DFT results

With DFT-PBE, we obtain for rhombohedral Bi$_2$AlGaO$_6$ (space group R3) a V/N of 12.0 Å³/atom.
Calculations on rhombohedral AlB$_4$N$_5$ (space group R3m) with PET-OMat-S (machine-learned potential) yield an elastic tensor component C$_{44}$ of 203.1 GPa.
With DFT-r2SCAN, we obtain for orthorhombic HfSnS$_4$ (space group Imma) (remark: doubtful: it includes the strain energy of another functional's geometry) a formation enthalpy of -1.12 eV/atom.
Calculations on the (001) surface of C49 HfSi2 (space group Cmcm) (7.3 Å film) with DFT-r2SCAN yield an electron work function of 4.35 eV. As measured, HfSi2 (Cmcm) has a work function of 4.51 eV (298 K).
With DFT (LDA), we obtain for a substitutional indium impurity at the gallium site (site 1 of 4) in triclinic GaAlP$_2$ (space group P1) (sublattice concentration 1/8) a substitution energy E$_{sub}$ of 0.51 eV.
With DFT-r2SCAN, we obtain for the (100) facet of o-HfO$_2$ (space group Pca2$_1$) (slab thickness = 10.4 Å) an average distance from each atom to its closest neighbor of 1.995 Å, a slab thickness d between the centres of the outermost atoms of 10.14 Å and a shortest nearest-neighbor distance of 1.952 Å.
Calculations on the (100) facet of orthorhombic Zn$_3$SSe$_2$ (space group Cmc2$_1$) (slab thickness = 17.6 Å) with DFT (LDA) yield an ionization energy of 5.99 eV.
With DFT-PBE, we obtain for the (110) facet of orthorhombic PtNiCuZn (space group Pmm2) (slab thickness = 6.5 Å) (remark: doubtful) a D(E) averaged from about 0.2 eV below to about 0.2 eV above E$_F$ of 0.749 states/eV per atom.
Calculations on the (110) surface of SiO2 (space group I-4) (6.3 Å film) with HSE06@PBE yield a theoretical E$_g$ of 5.34 eV. When bulk SiO2 (phase not stated) is measured, the band gap is 9.0 eV (indirect).
Calculations on tetragonal FeCo$_2$Ni (space group P4/mmm) with WC yield a magnetic moment per atom of 1.57 μB per atom.
With CHGNet 0.3.0 (machine-learned potential), we obtain for the (110) facet of α-CuInSe$_2$ (slab thickness = 8.3 Å) a surface energy γ of 0.18 J/m².
With DFT-PBEsol, we obtain for the (11$\bar{2}$0) facet of rhombohedral InAlSb$_2$ (space group R3m) (slab thickness = 8.9 Å) a theoretical E$_g$ of 0.81 eV.
With DFT-PBE, we obtain for rhombohedral Zr$_4$O$_4$TeS$_3$ (space group R3) a V/N of 16.6 Å³/atom.
With DFT (LDA), we obtain for the (010) surface of CdHgZnS3 (space group Imm2) (7.9 Å film) an average distance from each atom to its closest neighbor of 2.364 Å, a slab thickness d between the centres of the outermost atoms of 6.394 Å and a shortest nearest-neighbor distance of 2.253 Å.
With DFT-PBEsol, we obtain for the (001) facet of monoclinic CuZnS$_4$ (space group P2$_1$/c) (slab thickness = 8.9 Å) a D(E) averaged from about 0.2 eV below to about 0.2 eV above E$_F$ of 0.428 states/eV per atom.
With r2SCAN+rVV10, we obtain for an isolated sheet of rhombohedral InTe (space group R3m) (2L) an ionization energy of 5.28 eV.